Simulation summary

We ran PBE0-D3(BJ)//ωB97X-D3(BJ) on the gas-phase ion-pair formation e⁻ + Hf(CH2SiMe3)Cl3 → Hf(CH2SiMe3)Cl2⁺ (rearranged) + Cl⁻ + e⁻ (remark: not checked against measurements) and found that its reaction threshold energy from thermochemistry at 0 K is 7.50 eV.
When the gas-phase dissociative electron attachment e⁻ + Mo(iPr)Cl5 → Mo(iPr)Cl4 + Cl⁻ is calculated with r2SCAN-D4//ωB97X-D3(BJ) (remark: not checked against measurements), the reaction threshold energy from thermochemistry at 0 K is -1.84 eV.
We ran CCSD(T)//ωB97X-D3(BJ) on the gas-phase ion-pair formation e⁻ + Al(MeCp)Me → Al(MeCp)⁺ + CH3⁻ + e⁻ (remark: not checked against measurements) and found that its reaction threshold energy from thermochemistry at 0 K is 8.46 eV.
We ran CCSD(T)//ωB97X-D3(BJ) on the gas-phase dissociative ionization e⁻ + EtC≡CEt → CH3CHCCCH2CH3⁺ + H + 2 e⁻ (parent molecule: 3-hexyne) and found that its reaction threshold energy from thermochemistry at 0 K is 10.97 eV.
When the gas-phase dissociative electron attachment e⁻ + n-C3F7 → CF3CF2CF⁻ + F (parent molecule: heptafluoropropyl radical) is calculated with ωB97M-V//ωB97X-D3(BJ) (remark: not checked against measurements), the reaction threshold energy from thermochemistry at 0 K is 2.72 eV.
When the electron-induced loss of a singly charged bromine cation from gas-phase ZrOBr2 leaving neutral ZrOBr and 2 free electrons is calculated with CCSD(T)//ωB97X-D3(BJ) (remark: not checked against measurements), the reaction threshold energy from thermochemistry at 0 K is 16.10 eV.
We ran ωB97M-V//ωB97X-D3(BJ) on the electron-induced loss of a singly charged oxygen cation from gas-phase ClO3F leaving neutral ClO2F and 2 free electrons (remark: not checked against measurements) and found that its reaction threshold energy from thermochemistry at 0 K is 15.91 eV.
We ran CCSD(T)//ωB97X-D3(BJ) on the loss of O⁻ from VO(NH2)3 on gas-phase electron attachment to leave neutral V(NH2)3 (remark: not checked against measurements; some of this molecule's thresholds have a large triples correction) and found that its reaction threshold energy from thermochemistry at 0 K is 5.33 eV.
We ran CCSD(T)//ωB97X-D3(BJ) on the gas-phase ion-pair formation e⁻ + nOctSH → CH3CH2CH2CH2CH2CH2CH2CH2⁺ (rearranged) + SH⁻ + e⁻ (parent molecule: 1-octanethiol) (remark: not checked against measurements) and found that its reaction threshold energy from thermochemistry at 0 K is 7.75 eV.
We ran PBE0-D3(BJ)//ωB97X-D3(BJ) on the gas-phase dissociative electron attachment e⁻ + BCl3(OMe2) → BCl2(OMe2)⁻ (as loosely held pieces) + Cl (remark: not checked against measurements) and found that its reaction threshold energy from thermochemistry at 0 K is 2.75 eV.
When O-atom loss on electron ionization of gaseous PdO2 (products: PdO⁺ + O + 2 e⁻) is calculated with B2GP-PLYP-D3(BJ)//ωB97X-D3(BJ) (remark: not checked against measurements; a ground state's spin is unsure), the reaction threshold energy from thermochemistry at 0 K is 11.33 eV.
We ran CCSD(T)//ωB97X-D3(BJ) on dissociative electron attachment to gas-phase Ni(O2CH) giving Ni⁻ + O2CH (remark: not checked against measurements) and found that its reaction threshold energy from thermochemistry at 0 K is 3.23 eV.
When the gas-phase dissociative electron attachment e⁻ + MgClI → MgI + Cl⁻ is calculated with r2SCAN-D4//ωB97X-D3(BJ) (remark: not checked against measurements), the reaction threshold energy from thermochemistry at 0 K is 1.08 eV.
When Cl-atom loss on electron ionization of gaseous SnCl3(NCO) (products: SnCl2(NCO)⁺ + Cl + 2 e⁻) is calculated with B2GP-PLYP-D3(BJ)//ωB97X-D3(BJ) (remark: not checked against measurements), the reaction threshold energy from thermochemistry at 0 K is 12.15 eV.
When the H⁻ + NbH⁺ ion-pair channel of gas-phase NbH2 under electron impact is calculated with r2SCAN-D4//ωB97X-D3(BJ) (remark: not checked against measurements), the reaction threshold energy from thermochemistry at 0 K is 9.20 eV.
When the H⁻ + SiClI⁺ ion-pair channel of gas-phase SiHClI under electron impact is calculated with ωB97M-V//ωB97X-D3(BJ) (remark: not checked against measurements), the reaction threshold energy from thermochemistry at 0 K is 10.29 eV.
When the gas-phase dissociative ionization e⁻ + CFClI → CClI⁺ + F + 2 e⁻ is calculated with r2SCAN-D4//ωB97X-D3(BJ) (remark: not checked against measurements), the reaction threshold energy from thermochemistry at 0 K is 12.81 eV.
We ran PBE0-D3(BJ)//ωB97X-D3(BJ) on electron-impact ion-pair formation of Mn⁺ and S⁻ from gas-phase MnS (remark: not checked against measurements) and found that its reaction threshold energy from thermochemistry at 0 K is 8.28 eV.
When the gas-phase dissociative electron attachment e⁻ + Co(allyl)(CO) → Co(CO)⁻ + allyl is calculated with B2GP-PLYP-D3(BJ)//ωB97X-D3(BJ) (remark: not checked against measurements), the reaction threshold energy from thermochemistry at 0 K is 2.12 eV.
We ran CCSD(T)//ωB97X-D3(BJ) on the gas-phase dissociative ionization e⁻ + InHMe → InH⁺ + CH3 + 2 e⁻ (remark: not checked against measurements) and found that its reaction threshold energy from thermochemistry at 0 K is 9.09 eV.
We ran r2SCAN-D4//ωB97X-D3(BJ) on the gas-phase dissociative electron attachment e⁻ + ZnCl2(NCMe) → ZnCl(NCMe)⁻ (as loosely held pieces) + Cl (NCMe: acetonitrile) (remark: not checked against measurements) and found that its reaction threshold energy from thermochemistry at 0 K is 2.46 eV.
When the I⁻ + BFI⁺ ion-pair channel of gas-phase BFI2 under electron impact is calculated with CCSD(T)//ωB97X-D3(BJ) (remark: not checked against measurements), the reaction threshold energy from thermochemistry at 0 K is 7.78 eV.
When the gas-phase dissociative ionization e⁻ + FeH2 → FeH⁺ + H + 2 e⁻ is calculated with r2SCAN-D4//ωB97X-D3(BJ) (remark: not checked against measurements), the reaction threshold energy from thermochemistry at 0 K is 10.33 eV.
We ran CCSD(T)//ωB97X-D3(BJ) on Mo(CO)⁻ formation through loss of neutral CO in DEA to gaseous Mo(CO)2 (remark: not checked against measurements; a ground state's spin is unsure) and found that its reaction threshold energy from thermochemistry at 0 K is 0.71 eV.
When the gas-phase dissociative electron attachment e⁻ + Ta(NtBu)Br2 → TaBr2 + NtBu⁻ is calculated with ωB97M-V//ωB97X-D3(BJ) (remark: not checked against measurements; a ground state's spin is unsure), the reaction threshold energy from thermochemistry at 0 K is 5.89 eV.
When the loss of O⁻ from WO2(OH) on gas-phase electron attachment to leave neutral WO(OH) is calculated with PBE0-D3(BJ)//ωB97X-D3(BJ) (remark: not checked against measurements), the reaction threshold energy from thermochemistry at 0 K is 5.67 eV.
When the gas-phase dissociative electron attachment e⁻ + SiFCl2Br → SiFCl2⁻ + Br is calculated with r2SCAN-D4//ωB97X-D3(BJ) (remark: not checked against measurements), the reaction threshold energy from thermochemistry at 0 K is 1.38 eV.
We ran r2SCAN-D4//ωB97X-D3(BJ) on the electron-induced loss of a singly charged fluorine cation from gas-phase SnFCl leaving neutral SnCl and 2 free electrons (remark: not checked against measurements) and found that its reaction threshold energy from thermochemistry at 0 K is 22.64 eV.
When SiF(OH)⁻ formation through loss of neutral OH in DEA to gaseous SiF(OH)2 is calculated with ωB97M-V//ωB97X-D3(BJ) (remark: not checked against measurements), the reaction threshold energy from thermochemistry at 0 K is 3.34 eV.
We ran B2GP-PLYP-D3(BJ)//ωB97X-D3(BJ) on the gas-phase dissociative electron attachment e⁻ + CrCl2 → CrCl + Cl⁻ (remark: not checked against measurements) and found that its reaction threshold energy from thermochemistry at 0 K is 0.24 eV.
We ran B2GP-PLYP-D3(BJ)//ωB97X-D3(BJ) on dissociative electron ionisation of isolated Ga(NH2)3 (products: Ga(NH2)2, NH2⁺, 2 e⁻) (remark: not checked against measurements) and found that its reaction threshold energy from thermochemistry at 0 K is 14.89 eV.
We ran r2SCAN-D4//ωB97X-D3(BJ) on the gas-phase dissociative electron attachment e⁻ + GeH2F2 → GeH2F⁻ + F (remark: not checked against measurements) and found that its reaction threshold energy from thermochemistry at 0 K is 3.49 eV.